DFT results

InPd3Pt4 [I4/mmm] was studied in r²SCAN, where its mean Bader charge (Pd) equals 0.05 e, its mean Bader charge (Pt) equals -0.31 e and its mean Bader charge (In) equals 1.08 e.
Within r²SCAN, Mn5Rh [Amm2] is found to have a mean Bader charge (Mn) of 0.25 e and a mean Bader charge (Rh) of -1.25 e.
ZrPt2Zn [Pmmn] was studied in r²SCAN, where its mean Bader charge (Zr) equals 1.84 e, its mean Bader charge (Pt) equals -1.09 e and its mean Bader charge (Zn) equals 0.34 e.
Fe3N8Sr8 [C2/m] was studied in r²SCAN, where its mean Bader charge (Sr) equals 1.43 e, its mean Bader charge (Fe) equals 0.55 e and its mean Bader charge (N) equals -1.63 e.
C10H8Br2Cl2CuN2 [P2_1/c] was studied in r2SCAN+rVV10, where its mean Bader charge (N) equals -1.31 e, its mean Bader charge (H) equals 0.12 e, its mean Bader charge (Cu) equals 1.06 e, its mean Bader charge (C) equals 0.20 e, its mean Bader charge (Br) equals -0.05 e and its mean Bader charge (Cl) equals -0.65 e.
Within r²SCAN, Be2PdZr2 [P4/mbm] is found to have a mean Bader charge (Zr) of 1.34 e and a mean Bader charge (Pd) of -2.17 e.
Bi3MnRh [Cmmm] was studied in r2SCAN+rVV10, where its mean Bader charge (Mn) equals 0.70 e, its mean Bader charge (Rh) equals -0.88 e and its mean Bader charge (Bi) equals 0.06 e.
K3YbAt6 [C2] was studied in r2SCAN+rVV10, where its mean Bader charge (K) equals 0.81 e, its mean Bader charge (Yb) equals 1.71 e and its mean Bader charge (At) equals -0.69 e.
CoGaPdTi [F-43m] was studied in r²SCAN, where its mean Bader charge (Ti) equals 1.43 e, its mean Bader charge (Co) equals -0.38 e, its mean Bader charge (Pd) equals -1.15 e and its mean Bader charge (Ga) equals 0.10 e.
Cs2ZrSe3 [Cmcm] was studied in r2SCAN+rVV10, where its mean Bader charge (Cs) equals 0.80 e, its mean Bader charge (Zr) equals 1.97 e and its mean Bader charge (Se) equals -1.19 e.
Within r²SCAN, Ga3InPt4Y2 [P-4m2] is found to have a mean Bader charge (Y) of 1.86 e, a mean Bader charge (Pt) of -1.33 e, a mean Bader charge (In) of 0.49 e and a mean Bader charge (Ga) of 0.37 e.
Within r2SCAN+rVV10, AuFr2I7 [I4/mmm] is found to have a mean Bader charge (Fr) of 0.87 e, a mean Bader charge (Au) of 0.09 e and a mean Bader charge (I) of -0.26 e.
Within r²SCAN, Au4BiGa [C2/m] is found to have a mean Bader charge (Au) of -0.35 e, a mean Bader charge (Ga) of 0.74 e and a mean Bader charge (Bi) of 0.65 e.
Ba2HfIrO6 [Fm-3m] was studied in r²SCAN, where its mean Bader charge (Ba) equals 1.58 e, its mean Bader charge (Hf) equals 2.63 e, its mean Bader charge (Ir) equals 1.78 e and its mean Bader charge (O) equals -1.26 e.
Within r2SCAN+rVV10, CoTa2S5 [Cmcm] is found to have a mean Bader charge (Co) of 0.38 e, a mean Bader charge (Ta) of 2.03 e and a mean Bader charge (S) of -0.89 e.
Within r²SCAN, Sr4Ru4O11 [Pm] is found to have a mean Bader charge (Sr) of 1.61 e, a mean Bader charge (Ru) of 1.59 e and a mean Bader charge (O) of -1.16 e.
Within r2SCAN+rVV10, C19H16N2O2 [P-1] is found to have a mean Bader charge (C) of 0.15 e, a mean Bader charge (H) of 0.06 e, a mean Bader charge (O) of -1.18 e and a mean Bader charge (N) of -0.65 e.
Within r2SCAN+rVV10, C6H4N8O3 [C2/c] is found to have a mean Bader charge (C) of 0.82 e, a mean Bader charge (H) of 0.50 e, a mean Bader charge (O) of -0.35 e and a mean Bader charge (N) of -0.74 e.
Ba4Rh [Cmmm] was studied in r2SCAN+rVV10, where its mean Bader charge (Ba) equals 0.54 e and its mean Bader charge (Rh) equals -1.91 e.
Within r²SCAN, Ga4Pd8Sr [I4/mmm] is found to have a mean Bader charge (Sr) of 1.39 e, a mean Bader charge (Pd) of -0.40 e and a mean Bader charge (Ga) of 0.46 e.
Within r²SCAN, InLa2Sn8 [P4/mmm] is found to have a mean Bader charge (La) of 1.31 e, a mean Bader charge (In) of 0.24 e and a mean Bader charge (Sn) of -0.36 e.
Within r²SCAN, Ti2Mo [I4/mmm] is found to have a mean Bader charge (Ti) of 0.84 e and a mean Bader charge (Mo) of -1.69 e.
Within r²SCAN, Co3SnTe5 [P2/m] is found to have a mean Bader charge (Co) of 0.06 e, a mean Bader charge (Sn) of 0.46 e and a mean Bader charge (Te) of -0.13 e.
Within r2SCAN+rVV10, C19H16O [Cc] is found to have a mean Bader charge (C) of 0.01 e, a mean Bader charge (H) of 0.06 e and a mean Bader charge (O) of -1.22 e.